When a neutral missing arsenic atom (v_As) in As2 Ba1 Ca2 O8 (space group R-3) (calculated in a cell of 26 atoms) is calculated with HSE06 (remark: doubtful: the cell, or its vacuum, may be too small for this result), the calculated widest gap near the Fermi level is 3.053 eV, the calculated gap between filled and empty levels is 3.053 eV and the largest spin moment on one atom is 0.583 μB.
We ran HSE06 on a (010)-oriented surface of S1 Se2 Zn3 (space group Cc) (film thickness 5.9 Å) and found that its calculated band gap is 3.04 eV.
We ran LAK on Si16 Tl2 W9 (space group P1) (well-separated dopants) (remark: doubtful: it includes the strain energy of another functional's geometry) and found that its interaction energy of the pair (negative for attraction) is -0.462 eV.
When Fr3K2AgSbP (space group R3m) is calculated with CAM-B3LYP, the calculated band gap is 3.62 eV.